With DFT (r2SCAN), we obtain for Ta<sub>7</sub>GeCo<sub>4</sub> in Immm, no. 71 (pair in the close arrangement) a shortest distance between the two Ge atoms of 3.066 Å.